Computed values

compound  space group  functional  largest lasting magnetic moment of any d shell in the paramagnetic regime [μB]  largest instantaneous d-shell moment m_inst [μB]  effective mass enhancement
rhombohedral Co2NiAl2  R3m  PBEsol+DMFT  0.737  1.519  2.171